| Formula | Symmetry | Method | Result |
|---|---|---|---|
| Y3C2 | P-3m1 | r2SCAN meta-GGA | shear modulus 29 GPa; Young's modulus 75 GPa |
| lutetium oxysulfate | C2/c | HSE06 hybrid DFT | computed band gap 7.3 eV |